First-principles data

| Formula | Case | Method | d_min(C_ads-Cu_surf) [Å] | Largest-magnitude change in C-C bond length on adsorption (signed) [Å] |
|---|---|---|---|---|
| 2,4-dimethyl-1,3-pentadiene adsorbed on bare Cu(111) | associative (non-dissociative) adsorption at 1.14 nm⁻² | r2SCAN+rVV10 | 2.22 | 0.045 |